Computed values

We ran GGA-PBEsol on the (11-20) surface of wurtzite GaN in P63mc (14.3 Å film) and found that its EA is 4.12 eV. In the lab, GaN (wurtzite, P63mc) shows an electron affinity of 4.1 eV (298 K).

When an ultrathin sheet of monoclinic H4MgCdO4 in C2/m (layer count 2) is calculated with r2SCAN+D3(BJ), the EA is 1.17 eV.

When the (110) surface of zinc-blende GaAs in F-43m (16.1 Å film) is calculated with GGA-PBEsol, the EA is 4.09 eV. Experiment gives the (110) surface of GaAs (F-43m) an electron affinity of 4.05 eV (single crystal, (110) face, cleaved surface).

We ran r2SCAN+D3(BJ) on an ultrathin sheet of rhombohedral gallium monotelluride in R3m (layer count 3) (remark: doubtful) and found that its EA is 4.08 eV.

When a (11-20)-oriented surface of trigonal ordered HgS0.5Se0.5 in P3m1 (4.3 Å thick) is calculated with GGA-PBE, the EA is 3.99 eV.

When a neutral Ti vacancy (V_{Ti}) in a sheet of TiSTe (supercell of 36 atoms at an in-plane biaxial strain of +3%) is calculated with AM05 (remark: doubtful), the EA is 5.07 eV.

We ran DFT-LDA on a (100) film of HgZnF4 (about 10 Å thick ({110} on the underlying tetragonal axes)) and found that its EA is 6.65 eV.

We ran HSE06@PBE on a (001)-oriented surface of rock-salt baria in Fm-3m (16.8 Å thick) and found that its EA is 0.91 eV. In experiments on BaO (Fm-3m), the electron affinity is 1 eV.

When a (010)-oriented surface of orthorhombic cadmium orthosilicate in Pbam (4.9 Å thick) is calculated with r²SCAN, the EA is 4.07 eV.

When a (110)-oriented surface of tetragonal ordered Cd0.5Zn0.5Te in I-42d (4.4 Å thick) is calculated with GGA-PBEsol, the EA is 3.22 eV.

When an ultrathin sheet of monoclinic Hf3S4Se2 in Cm (1-layer) is calculated with vdW-DF-cx (remark: doubtful), the EA is 5.15 eV.

When a (001)-oriented surface of monoclinic ScGaO3 in C2/m (11.7 Å thick) is calculated with GGA-PBE, the EA is 4.11 eV.